First-principles data

Formula  Space group  Theory  Result  measured
rubidium beryllium iodide RbBeI$_{3}$  C2/m, #12  r2SCAN+rVV10 shifted to the HSE06 gap  RI (long-wavelength limit) 1.91; ε$_{∞}$ 3.64; refractive index at 589 nm 1.96; birefringence Δn at long wavelengths 0.035; birefringence at 589 nm 0.040; Abbe coefficient 26  -
scandium hafnium sulfide Sc$_{2}$HfS$_{5}$  Cmcm, #63  r2SCAN shifted to the HSE06 gap  RI (long-wavelength limit) 2.56; ε$_{∞}$ 6.54; refractive index at 589 nm 2.80; birefringence Δn at long wavelengths 0.160; birefringence at 589 nm 0.220; photon energy at which the direct absorption coefficient reaches 1 μm⁻¹ 2.86 eV  -
Ca$_{3}$V$_{2}$Si$_{4}$O$_{14}$  C2/c, #15  r2SCAN+U shifted to the HSE06 gap  RI (long-wavelength limit) 1.74; ε$_{∞}$ 3.03; refractive index at 589 nm 1.76; birefringence Δn at long wavelengths 0.056; birefringence at 589 nm 0.064; Abbe coefficient 48  -
SbH2Cl6  C2/c  r2SCAN+rVV10 shifted to the HSE06 gap  RI (long-wavelength limit) 2.02; ε$_{∞}$ 4.07; refractive index at 589 nm 2.04; birefringence Δn at long wavelengths 0.115; birefringence at 589 nm 0.166; photon energy at which the direct absorption coefficient reaches 1 μm⁻¹ 0.92 eV  -
BiInSnBr6  P-31c  r2SCAN shifted to the HSE06 gap + SOC  RI (long-wavelength limit) 2.37; ε$_{∞}$ 5.63; refractive index at 589 nm 2.74; birefringence Δn at long wavelengths 0.009; birefringence at 589 nm 0.012; photon energy at which the direct absorption coefficient reaches 1 μm⁻¹ 1.45 eV  -
iodosodalite (Na$_{4}$Al$_{3}$Si$_{3}$O$_{12}$I)  -  r2SCAN shifted to the HSE06 gap  RI (long-wavelength limit) 1.54; ε$_{∞}$ 2.38; refractive index at 589 nm 1.56; Abbe coefficient 48; photon energy at which the direct absorption coefficient reaches 1 μm⁻¹ 5.49 eV; computed onset–gap separation (E$_{onset}$ − E$_{gap}$) 0.02 eV  -
yttrium actinium fluoride YAcF$_{6}$  P4$_{2}$/m, #84  r2SCAN shifted to the HSE06 gap  RI (long-wavelength limit) 1.54; ε$_{∞}$ 2.37; refractive index at 589 nm 1.55; birefringence Δn at long wavelengths 0.003; birefringence at 589 nm 0.003; Abbe coefficient 97  -
Na$_{2}$CoGeO$_{4}$  Pmn2$_{1}$, #31  r2SCAN+U shifted to the HSE06 gap  RI (long-wavelength limit) 1.69; ε$_{∞}$ 2.86; refractive index at 589 nm 1.72; birefringence Δn at long wavelengths 0.026; birefringence at 589 nm 0.031; Abbe coefficient 31  -
monoclinic barium bismuthate  C2/m, #12  r2SCAN shifted to the HSE06 gap  RI (long-wavelength limit) 2.72; ε$_{∞}$ 7.37; refractive index at 589 nm 1.88; birefringence Δn at long wavelengths 0.096; birefringence at 589 nm 0.184; photon energy at which the direct absorption coefficient reaches 1 μm⁻¹ 1.77 eV  electronic permittivity 5.7
Ba$_{3}$Ce$_{2}$O$_{5}$F$_{2}$  I4/mmm, #139  r2SCAN+U shifted to the HSE06 gap  RI (long-wavelength limit) 1.87; ε$_{∞}$ 3.49; refractive index at 589 nm 1.96; birefringence Δn at long wavelengths 0.041; birefringence at 589 nm 0.066; photon energy at which the direct absorption coefficient reaches 1 μm⁻¹ 2.45 eV  -
Rb2VBr4Cl2  I4/mmm  r2SCAN+U+rVV10 shifted to the HSE06 gap  RI (long-wavelength limit) 2.03; ε$_{∞}$ 4.14; refractive index at 589 nm 2.36; birefringence Δn at long wavelengths 0.089; birefringence at 589 nm 0.346; photon energy at which the direct absorption coefficient reaches 1 μm⁻¹ 2.15 eV  -
SBr4  Ama2  r2SCAN+rVV10 shifted to the HSE06 gap  RI (long-wavelength limit) 2.56; ε$_{∞}$ 6.55; refractive index at 589 nm 2.92; birefringence Δn at long wavelengths 0.631; birefringence at 589 nm 0.882; Abbe coefficient 4.6  -